First-principles data

AuCu₂Ti [F4̄3m]
functional: PBE
density: 10.47 g/cm³
mean distance to the nearest neighbour: 2.676 Å
lattice constant a: 6.179 Å
mean distance from the Au site to its 8 nearest neighbours: 2.676 Å